{"formula": "trigonal ordered MoS0.75Se1.25", "sg": "#156", "case": "P3m1 order with 10% unlike pairs", "xc": "DFT (LDA)", "remark": "doubtful: it includes the strain energy of another functional's geometry", "relative energy taking the P3m1 atomic ordering with 15% unlike-species pairs as zero [meV atom⁻¹]": 1.641}